Simulation summary

Crystal & Functional & Remark & Standard deviation over sites beside voids of the effective correlation energy U [eV] \\
\hline
interstitial molecular O$_{2}$ in amorphous In-Ga-Zn-O with In:Ga:Zn of 4:1:1 & HSE06 & a learned potential made the glass; not checked against measurements, and a related check on crystals missed & 0.42 \\
molecular O$_{2}$ interstitial defect in amorphous InGaO (In/Ga = 1/2) & HSE06 (relaxed in HSE06) & a learned potential made the glass; not checked against measurements, and a related check on crystals missed & 0.33 \\
an interstitial O2 molecule in amorphous In-Ga-Zn oxide (In:Ga:Zn = 1:3:2) & r2SCAN & a learned potential made the glass; not checked against measurements, and a related check on crystals missed & 0.35 \\
an interstitial O2 molecule in amorphous In2O3 & r2SCAN & a learned potential made the glass; not checked against measurements, and a related check on crystals missed & 0.58 \\
O$_{2}$ interstitial in amorphous InGaZnO$_{4}$ with a low mass density of 5.24 g cm⁻³ & HSE06 & a learned potential made the glass; not checked against measurements, and a related check on crystals missed & 0.47 \\
molecular O$_{2}$ interstitial defect in amorphous InZnO (In/Zn = 1/5) & r2SCAN & a learned potential made the glass; not checked against measurements, and a related check on crystals missed; the sites that gave a value needn't be typical & 0.65 \\
interstitial molecular O$_{2}$ in amorphous In-Ga-Zn-O with In:Ga:Zn of 1:3:6 & HSE06 (relaxed in HSE06) & a learned potential made the glass; not checked against measurements, and a related check on crystals missed & 0.39 \\
molecular O$_{2}$ interstitial defect in amorphous InZnO (In/Zn = 5/1) & HISS & a learned potential made the glass; not checked against measurements, and a related check on crystals missed & 0.46 \\